Relaxed structures from a DFT study of the reaction HCl* → Cl* + H* on Si-terminated TaSi2(10-12) precovered with 9.2 Cl per nm²

They can include metastable forms and reference structures, such as a clean host or a free molecule. Learned potentials proposed many of the starting structures, and made any amorphous part.

A slab (Cl14Si60Ta27), relaxed in rev-vdW-DF2 with the first 45 atoms held:
101
Lattice="14.3049 0 0 -4.6427 10.6756 0 0 0 25" pbc="T T F"
Si 10.787 1.638 6
Si 6.519 2.264 6.038
Si -0.298 5.197 6
Si 9.74 5.822 6.038
Si 2.923 8.755 6
Si -1.344 9.381 6.038
Si 13.721 0.529 6.488
Si 2.636 4.087 6.488
Si 5.857 7.646 6.488
Ta 8.317 0.564 6.88
Si 4.068 1.101 6.86
Ta 11.538 4.123 6.88
Si 7.289 4.66 6.86
Ta 0.454 7.681 6.88
Si 10.509 8.218 6.86
Ta 0.257 3.004 7.31
Ta 3.478 6.563 7.31
Ta 6.698 10.121 7.31
Ta 1.67 0.107 7.74
Ta 4.891 3.665 7.74
Ta 8.112 7.224 7.74
Si 9.069 3.049 7.759
Si -2.015 6.607 7.759
Si 1.205 10.166 7.759
Si 12.182 1.921 8.132
Si 1.098 5.48 8.132
Si 4.319 9.038 8.132
Si 6.761 2.045 8.581
Si 2.493 2.671 8.62
Si 9.981 5.604 8.581
Si 5.714 6.229 8.62
Si -1.103 9.162 8.581
Si 8.935 9.788 8.62
Si 9.695 0.936 9.069
Si -1.389 4.494 9.069
Si 1.831 8.053 9.069
Si 0.042 1.508 9.442
Si 3.263 5.067 9.442
Si 6.483 8.625 9.442
Ta 4.291 0.971 9.461
Ta 7.512 4.53 9.461
Ta 10.733 8.088 9.461
Ta 10.536 3.411 9.891
Ta -0.548 6.97 9.891
Ta 2.672 10.528 9.891
Ta 11.958 0.494 10.314
Si 5.053 3.462 10.302
Ta 0.859 4.065 10.303
Si 8.277 7.036 10.347
Ta 4.092 7.646 10.277
Si -2.821 10.586 10.312
Si 8.17 2.315 10.663
Si 11.391 5.844 10.717
Si 0.314 9.43 10.672
Si 2.704 2.46 11.227
Si 12.753 3.121 11.179
Si 5.901 6.021 11.235
Si 4.922 10.191 11.167
Si 1.684 6.614 11.281
Si 9.128 9.555 11.296
Si 5.66 1.391 11.723
Si -2.182 8.515 11.676
Si 8.933 4.916 11.768
Ta 0.297 1.471 11.932
Ta 3.503 4.944 11.984
Ta 6.679 8.516 11.991
Si 10.329 1.882 12.101
Si -0.739 5.519 12.093
Si 2.516 8.947 12.095
Ta 3.312 0.257 12.386
Ta 6.56 3.78 12.364
Ta 9.779 7.317 12.504
Ta 7.924 0.81 12.759
Ta 0.044 8.027 12.833
Si 12.318 0.773 12.868
Si 4.331 7.295 12.867
Si 0.866 3.944 12.959
Ta 11.216 4.39 12.963
Si 4.214 2.854 13.232
Si 7.282 6.319 13.266
Si -3.684 10.004 13.261
Si 0.99 10.303 13.395
Si 8.777 3.092 13.466
Si -2.222 6.905 13.616
Si 4.492 9.4 13.814
Si -1.156 2.815 13.852
Si 2.439 5.216 14.239
Cl 7.256 9.801 14.223
Cl 3.178 1.521 14.672
Cl 5.764 3.489 14.806
Cl 1.342 7.025 14.84
Cl 9.572 7.317 14.934
Cl -1.386 8.504 14.987
Cl 6.664 0.454 15.088
Cl 9.748 3.858 15.181
Cl -1.974 5.469 15.223
Cl 6.632 6.427 15.267
Cl -4.019 10.31 15.313
Cl -0.887 2.49 15.91
Cl 4.517 9.054 15.897
Cl 2.796 4.58 16.174
